r²SCAN gives Ga3Al3N5P (space group Pmm2) (-1.5% uniaxial strain along [010], other dimensions held) an E_strained − E_unstrained of 2.939 meV per atom and a tension-positive uniaxial stress of -5.026 GPa.
PET-OMat-S (machine-learned potential) gives Ge7C (space group Pmm2) (+2% biaxial strain in the (010) plane) an E_strained − E_unstrained of 7.901 meV per atom and a direction-averaged in-plane stress σ_ip (positive for tension) of 2.941 GPa.
r²SCAN+D3(BJ) predicts that SrBi2O4 (space group C2/m) (-1% biaxial strain in the (100) plane) has an E_strained − E_unstrained of 1.297 meV per atom and a direction-averaged in-plane stress σ_ip (positive for tension) of -0.920 GPa.
r²SCAN gives Cu2HfSSe2 (space group C2/m, monoclinic) (uniaxially strained by +1.2% along [010]) an E_strained − E_unstrained of 0.829 meV per atom and a tension-positive uniaxial stress of 1.146 GPa.
MACE-MPA-0 (machine-learned potential) gives SrCaPd2CuGe3 (space group P1, triclinic) (uniaxially strained by -1% along [001]) an E_strained − E_unstrained of 0.470 meV per atom and a tension-positive uniaxial stress of -0.731 GPa.
Stillinger-Weber (force field) gives sphalerite-type CdTe (+1.5% [001]/[110] shear strain) an E_strained − E_unstrained of 0.429 meV per atom and a σ_shear of 0.266 GPa.
CHGNet 0.3.0 (machine-learned potential) gives LaNi (space group Cmcm, orthorhombic) (under biaxial strain of +2% in the (001) plane, other dimensions fixed) an E_strained − E_unstrained of 4.843 meV per atom and a direction-averaged in-plane stress σ_ip (positive for tension) of 1.651 GPa.
SCAN+rVV10 gives Ag2SiTe3 (space group Imm2, orthorhombic) (uniaxial [100] strain of +1.5%, laterally clamped) an E_strained − E_unstrained of 1.482 meV per atom and a tension-positive uniaxial stress of 1.113 GPa.
LDA predicts that hexagonal Na2CO3 ((0001) in-plane biaxial strain of -1%) has an E_strained − E_unstrained of 1.115 meV per atom and a direction-averaged in-plane stress σ_ip (positive for tension) of -1.567 GPa.
GGA-PBEsol predicts that hcp Al (+3.6% [0001]/[11-20] shear strain) (remark: doubtful: the k-mesh, or the interpolation on it, may be too coarse) has an E_strained − E_unstrained of 1.393 meV per atom and a σ_shear of 0.725 GPa.
r²SCAN+D3(BJ) predicts that Mo2SSe3 (space group P3m1) (+3% biaxial strain in the (0001) plane) has an E_strained − E_unstrained of 24.72 meV per atom and a direction-averaged in-plane stress σ_ip (positive for tension) of 6.536 GPa.
MACE-MPA-0 (machine-learned potential) gives β-Li3TaO4 (uniaxially strained by -3% along [100]) an E_strained − E_unstrained of 2.693 meV per atom and a tension-positive uniaxial stress of -3.027 GPa.
PET-OMat-S (machine-learned potential) predicts that ordered Ge1.5Si1.5C2 (space group Imm2, orthorhombic) (+1.5% [010]/[100] shear strain) has an E_strained − E_unstrained of 0.715 meV per atom and a σ_shear of 1.115 GPa.
MACE-MPA-0 (machine-learned potential) gives TiRu6Si5 (space group Cmmm, orthorhombic) (uniaxially strained by +1% along [010]) an E_strained − E_unstrained of 1.237 meV per atom and a tension-positive uniaxial stress of 3.075 GPa.
PET-MAD-S 1.6 (machine-learned potential) gives Au2NiSn (space group R3m, rhombohedral) (+3.6% [1-100]/[0001] shear strain) an E_strained − E_unstrained of 1.000 meV per atom and a σ_shear of 0.471 GPa.
PET-MAD-S 1.6 (machine-learned potential) gives PtAgF6 (space group R-3, rhombohedral) (uniaxially strained by +2% along [1-100]) an E_strained − E_unstrained of -0.292 meV per atom and a tension-positive uniaxial stress of 0.156 GPa.
r²SCAN predicts that wurtzite BeO (space group P63mc) (+5.4% shear strain between [11-20] and [1-100]) has an E_strained − E_unstrained of 10.40 meV per atom and a σ_shear of 8.966 GPa.
PET-MAD-S 1.6 (machine-learned potential) gives RaSb2O6 (space group P-31m) (+3% biaxial strain in the (0001) plane, other dimensions held) an E_strained − E_unstrained of 24.59 meV per atom and a direction-averaged in-plane stress σ_ip (positive for tension) of 7.585 GPa.
EAM (force field) gives Pt4Cu3Al (space group I4/mmm) (+1% biaxial strain in the (001) plane) (remark: doubtful: it relaxed to a cell whose proportions differ from the given one's by over 8%) an E_strained − E_unstrained of 1.196 meV per atom and a direction-averaged in-plane stress σ_ip (positive for tension) of 1.413 GPa.
r²SCAN gives YTa7O19 (space group P-6c2, hexagonal) (under biaxial strain of +1.5% in the (0001) plane, other dimensions fixed) an E_strained − E_unstrained of 8.540 meV per atom and a direction-averaged in-plane stress σ_ip (positive for tension) of 7.091 GPa.
PET-OMat-S (machine-learned potential) predicts that Al8N2P4SbAs (space group Fmm2) (+4.5% uniaxial strain along [001]) has an E_strained − E_unstrained of 7.958 meV per atom and a tension-positive uniaxial stress of 3.084 GPa.
HSE gives Ti2Sn (space group P6_3/mmc, hexagonal) (uniaxially strained by +1.5% along [11-20]) an E_strained − E_unstrained of 2.407 meV per atom and a tension-positive uniaxial stress of 2.900 GPa.
MACE-MPA-0 (machine-learned potential) gives GaAl3SbAs3 (space group P3m1) (+2.4% biaxial strain in the (0001) plane) an E_strained − E_unstrained of 11.19 meV per atom and a direction-averaged in-plane stress σ_ip (positive for tension) of 2.863 GPa.
mBEEF predicts that In6N4PAs (space group P3m1, trigonal) ((0001) in-plane biaxial strain of +2%) (remark: doubtful) has an E_strained − E_unstrained of 6.715 meV per atom.
CHGNet 0.3.0 (machine-learned potential) gives Nb3Ni4 (space group I4/mmm, tetragonal) (under biaxial strain of +1.5% in the (110) plane, other dimensions fixed) an E_strained − E_unstrained of 8.820 meV per atom and a direction-averaged in-plane stress σ_ip (positive for tension) of 6.173 GPa.
LDA predicts that ordered Mo0.75W0.25Te2 (space group Imm2, orthorhombic) (uniaxial [100] strain of -2.4%, laterally clamped) has an E_strained − E_unstrained of 6.731 meV per atom and a tension-positive uniaxial stress of -3.821 GPa.
PET-OMat-S+D3(BJ) (machine-learned potential) gives TlGaSSe (space group P3m1) (+2.25% uniaxial strain along [1-100], other dimensions held) an E_strained − E_unstrained of 2.825 meV per atom and a tension-positive uniaxial stress of 1.554 GPa.
SevenNet-l3i5+D3(BJ) (machine-learned potential) gives SbS2 (space group C2/m) (+3% biaxial strain in the (001) plane) an E_strained − E_unstrained of 8.229 meV per atom and a direction-averaged in-plane stress σ_ip (positive for tension) of 1.990 GPa.
PET-OMat-S (machine-learned potential) predicts that LaNiRhSn2 (space group P4/nmm, tetragonal) (under biaxial strain of -4.5% in the (001) plane, other dimensions fixed) has an E_strained − E_unstrained of 64.13 meV per atom and a direction-averaged in-plane stress σ_ip (positive for tension) of -12.03 GPa.
EAM (force field) predicts that Ta3Mo5 (space group Imm2) (+2% biaxial strain in the (100) plane, other dimensions held) has an E_strained − E_unstrained of 20.92 meV per atom and a direction-averaged in-plane stress σ_ip (positive for tension) of 9.723 GPa.
PET-MAD-S 1.6 (machine-learned potential) predicts that zinc-blende HgTe ((110) in-plane biaxial strain of -3%) has an E_strained − E_unstrained of 11.08 meV per atom and a direction-averaged in-plane stress σ_ip (positive for tension) of -1.777 GPa.
MACE-MPA-0 (machine-learned potential) gives LuMn2Sn2 (space group I4/mmm, tetragonal) ((100) in-plane biaxial strain of -1.5%) (remark: not the ground state) an E_strained − E_unstrained of 1.999 meV per atom and a direction-averaged in-plane stress σ_ip (positive for tension) of -1.076 GPa.